RhSi (space group Pnma, no. 62), argon at an interstitial site, another low site, Ar takes a site of Si and pushes that atom out, Ar next to 6 Rh and 1 Si, host Si displaced off the lattice sites, 0.51 Å from the nearest ideal Si site | DFT (r2SCAN) (remark: rough, from a coarse k-mesh) | relaxation volume: 25.4 Å³
gas-phase proton-transfer reaction GeH3F + HF → GeH2F2 + H2 | transition-state theory with Eckart tunneling on ωB97M-V//ωB97X-D3(BJ) (remark: this method missed its lab check on rates) | log10 of the reaction probability per collision (100 °C, high-pressure limit): -20.9 | log10 of the reaction probability per collision (200 °C, high-pressure limit): -17.2 | log10 of the reaction probability per collision (300 °C, high-pressure limit): -14.8 | log10 of the reaction probability per collision (400 °C, high-pressure limit): -13.1
amorphous indium gallium zinc oxide with an atomic ratio of In:Ga:Zn = 1:1:4, Ga atom (bonded to 4 O; 2.56 Å from the defect) at interstitial H (charge +1; as a hydroxyl; nearest metals Zn at 2.3 Å, Ga at 2.6 Å, Ga at 2.7 Å, In at 2.9 Å and Zn at 2.9 Å) | LAK on r²SCAN geometries (remark: such values missed their lab check; a learned potential made the glass) | quadrupole coupling C_Q of ⁷¹Ga: -8.0 MHz
a 3-atom Mn cluster on monolayer WS2, lowest form found, unreacted with the surface | rev-vdW-DF2 (remark: the same calculation in r2SCAN+rVV10 missed its lab check; its magnetic state differs between methods) | binding energy per atom against isolated adatoms (positive if bound): 0.84 eV
(100)-oriented Si0.5Ge0.5 with a 2×1 surface whose dimer atoms each carry one H, etch step Cl2(g) → Cl (on the site's neighbour Ge) + Cl (on the site's own Si), with the surface's Si-Ge parted (the first reaction of Cl2 near the Si-Si back bond of (*Ge)(*GeH)(*Si)SiH), at a site with one Si that starts bonded to H at 1.49, Si at 2.36, Ge at 2.40 and Ge at 2.45 Å, 1.22 nm² cell | transition-state theory on r²SCAN+rVV10 (remark: this method missed its lab check on barriers; another bond may react more easily; one random arrangement of the alloy) | log10 of the rate of crossing the barrier in s⁻¹ (from the gas at 1 Torr, per free site, 25 °C): 1.4 | log10 of the rate of crossing the barrier in s⁻¹ (from the gas at 1 Torr, per free site, 250 °C): 2.1 | log10 of the rate of crossing the barrier in s⁻¹ (from the gas at 1 Torr, per free site, 600 °C): 2.6 | log10 of the rate constant of crossing the barrier in s⁻¹ (from the adsorbed state, 25 °C): 6.9 | log10 of the rate constant of crossing the barrier in s⁻¹ (from the adsorbed state, 250 °C): 9.3 | log10 of the rate constant of crossing the barrier in s⁻¹ (from the adsorbed state, 600 °C): 10.6
GaAl3P4 (space group P-43m), Ir on Al's site, an ordered alloy | hybrid DFT (HSE06) | distance from the Ir atom to its nearest neighbour, P (charge +2): 2.26 Å | displacement of the Ir atom from the lattice site (charge +2): 0.01 Å | distance from the Ir atom to its nearest neighbour, P (charge +1): 2.28 Å | displacement of the Ir atom from the lattice site (charge +1): 0.07 Å | distance from the Ir atom to its nearest neighbour, P (charge 0): 2.29 Å | displacement of the Ir atom from the lattice site (charge 0): 0.14 Å
second transition state in the aqueous cleavage of the Si-O bond of SiF3-OTi(OH)3 (a cluster model of a silicate of Ti) by HF, 3 further explicit waters, etchant at 1 mol/L, associative path; at this point: 2 H transfers | ωB97M-V/SMD//B3LYP-D4 | Si-O Wiberg bond order (bond to the leaving group): 0.72 | intrinsic atomic orbital charge on the central Si: 2.04 e | intrinsic atomic orbital charge on the leaving O: -0.94 e
uncoated rutile-phase SnO2(110), ordered monolayer of the thiol C7H8S (R-SH → RS* + H*, R = benzyl, H* on a surface anion), 2.33 molecules per nm², 1 per cell | BEEF-vdW on rev-vdW-DF2 geometries (remark: this kind of calculation missed its lab check; sensitive to the slab's thickness; such changes were mostly too negative) | change in work function on coating (the step in the vacuum level, with no band bending): -0.88 eV
CH3C(CH)OH adsorbed on Al/Ru-terminated RuAl(110) | RPBE//rev-vdW-DF2 (remark: the same calculation in rev-vdW-DF2 missed its lab check) | formation energy (against CH4(g), H2O(g) and H2(g)): 3.62 eV
amorphous indium gallium zinc oxide with an atomic ratio of In:Ga:Zn = 2:1:3, In atom (bonded to 6 O; 3.59 Å from the defect) at interstitial H (charge -1; as a hydroxyl; nearest metals Zn at 2.3 Å, Zn at 2.4 Å, Ga at 2.7 Å, Zn at 2.9 Å and Ga at 3.0 Å) | DFT (r2SCAN) (remark: not checked against measurements; a learned potential made the glass; it may ionize in a larger cell; metals trap two of the electrons, and in HSE06 such forms are almost never as stable as charge +1; without the cell's charged background, about 0.2 eV higher per unit of positive charge; with the core hole its sign may differ) | initial-state In 1s binding-energy shift (relative to its element's mean in the defect-free film): 0.01 eV | initial-state In 1s binding-energy shift (relative to the same atom without the defect): -0.07 eV
amorphous indium gallium zinc oxide with an atomic ratio of In:Ga:Zn = 2:1:2, Zn atom (bonded to 4 O at 1.92 to 2.03 Å), defect-free, quenched sample 6 | LAK on r²SCAN geometries (remark: such values missed their lab check; a learned potential made the glass) | quadrupole coupling C_Q of ⁶⁷Zn: -17.8 MHz
InAlP2 (space group P-4m2), O on P's site | hybrid DFT (HSE06) (remark: this method missed its lab check) | transition level above valence band (+1/-1): 1.10 eV | transition level below conduction band (+1/-1): 1.17 eV
wurtzite GaN (space group P63mc), Cd on Ga's site next to Sn on Ga's site, charge +1, spin 1/2, about Cs symmetry, nucleus: Sn with 4 N at 2.02 to 2.05 Å, part of the defect, 5.2 Å from the atom with the most spin | r²SCAN on HSE06 geometries | net spin on the atom (in its Voronoi cell): 0.001 electrons
gas-phase ion-pair formation e⁻ + InMe2(dmp) → InMe(dmp)⁺ + CH3⁻ + e⁻, dmp: 3-dimethylaminopropyl | CCSD(T)//ωB97X-D3(BJ) (remark: not checked against measurements) | thermochemical threshold energy at 0 K: 7.69 eV
amorphous indium gallium zinc oxide with an atomic ratio of In:Ga:Zn = 1:4:1, Ga atom (bonded to 4 O; 3.25 Å from the defect) at an O vacancy holding one H (charge -1; as H on metal; the missing O was bonded to 1 In and 2 Ga; nearest metals In at 1.7 Å, Ga at 1.9 Å, Ga at 1.9 Å, Ga at 3.2 Å and Ga at 3.6 Å) | HSE06 on r²SCAN geometries (remark: such values missed their lab check; a learned potential made the glass; metals trap two of the electrons, and in HSE06 such forms are almost never as stable as charge +1) | quadrupole coupling C_Q of ⁷¹Ga: 12.3 MHz
•Ga≡N3 defect near the interface of SiO2 on polar-face Al0.25Ga0.75N, 0.6 Å into the Al0.25Ga0.75N from interface 1, the metal face, (0001), of Al0.25Ga0.75N against SiO2, total charge 0, reaction: Ga-F + H2O → Ga-OH + HF | HSE06 + transition-state theory with a kT/h prefactor (remark: one path at one site in one model; more than one step, with one saddle converged; not checked against measurements) | log10 of the zero-point-corrected forward rate per second (at 125 °C): -1.9 | log10 of the zero-point-corrected forward rate per second (at 400 °C): 4.4
hydroxylated wz-ZnO(0001) (5.6 μ-OH nm⁻²), C atom (in C4H10AlO; bonded to 3 H and C; one of 2 alike) of the adsorbed product of the step O-H* + AlMe2(OiPr) → O-AlMe(OiPr)* + CH4, coverage 0.92 per nm² | r²SCAN+rVV10 (remark: the slab has an unscreened polarization field; the product may have lower forms) | shortest bond length C-H: 1.09 Å | longest bond length C-H: 1.10 Å | bond length C-C: 1.52 Å | height above the adsorbate-free surface's top heavy atom: 1.8 Å
amorphous In2O3, In atom (bonded to 6 O; 2.40 Å from the defect) at interstitial H (charge +1; as a hydroxyl; nearest metals In at 2.4 Å, In at 2.4 Å, In at 2.5 Å, In at 2.7 Å and In at 3.5 Å) | HSE06 on r²SCAN geometries (remark: such values missed their lab check, which had only other elements; a learned potential made the glass; the structure isn't a minimum in HSE06) | quadrupole coupling C_Q of ¹¹⁵In: 243 MHz
amorphous indium gallium zinc oxide with an atomic ratio of In:Ga:Zn = 1:3:2, O atom (bonded to 2 Ga and 1 Zn; 3.35 Å from the defect) at an O vacancy (charge +2; the missing O was bonded to 2 In and 1 Ga; nearest metals In at 2.2 Å, Ga at 2.8 Å, In at 3.0 Å, Zn at 3.2 Å and Ga at 3.3 Å) | DFT (r2SCAN) (remark: such values missed their lab check; a learned potential made the glass) | quadrupole coupling C_Q of ¹⁷O: 5.17 MHz | field-gradient asymmetry η: 0.33
H3PO4-aided aqueous reaction of water with the SiO2 model cluster SiF3-OSi(OSiH3)3 that breaks the Si–O bond, 3 further explicit waters, etchant at 1 mol/L, associative path | ωB97M-V/SMD//B3LYP-D4 (remark: this method missed its lab check; in ωB97M-V/SMD it lies below a neighboring minimum, so is no barrier from that side) | Gibbs energy of the third transition state relative to the separated reactants (2 H transfers, 25 °C): 23.7 kJ/mol
low-cristobalite SiO2(101) carrying 4.9 single (Q³) SiOH groups per 100 Å², reaction O-H* + BCl3 + pyridine → O-BCl2* + pyridine·HCl (first ligand exchange), 1.63 nm² cell | RPBE//r²SCAN+rVV10 (remark: r2SCAN+rVV10 missed its lab check on barriers; a higher saddle may lie on the way; the saddle covers only a later part of the step) | activation barrier (from the start of the path): 0.12 eV | transition-state energy (relative to the separated reactants): -0.92 eV | overall barrier (largest rise from any state to a later one, desorption included): 0.38 eV
amorphous InGaZnO4 (cooled at 3 K/ps), O atom (neighbours Ga at 1.84 Å (which has 4 O), Ga at 1.88 Å (4 O), In at 2.09 Å (6 O)), defect-free, quenched sample 7, 1 eV broadening, energy scale calibrated to ZnO's measured peak | r²SCAN with a full core hole (remark: such values missed their lab check; a learned potential made the glass) | onset of the O K-edge absorption (where the cross-section reaches 0.25 Mb): 532.76 eV | centroid of the O K-edge absorption (over 528 to 548 eV): 538.78 eV | peak energy of the O K-edge absorption (1st of 3 peaks): 534.4 eV | peak energy of the O K-edge absorption (2nd of 3 peaks): 539.3 eV | peak energy of the O K-edge absorption (3rd of 3 peaks): 547.2 eV
bare W(110) surface, band of the rock of CH3 bonded to N (the 2nd highest in wavenumber of 3 such; one mode per cell) at the reacting site after the step SiMe3(NMe2) → SiMe3* + NMe2*, 1.1 nm² cell | DFT-PBEsol (remark: such values missed their lab check in r2SCAN+rVV10; the product may have lower forms) | harmonic wavenumber: 1074 cm-1
cell of 16 SrO formula units in the NaCl structure with 1 Be substituting for Sr, stress-free, space group R3m, pseudocubic axes a ≤ b ≤ c, single domain at 0 K and fixed strain | r²SCAN+rVV10 with PBEsol's Born charges and ε∞ (remark: this method missed its lab check) | mean static permittivity: 15.5 | static permittivity along a: 15.5 | static permittivity along b: 15.5 | static permittivity along c: 15.5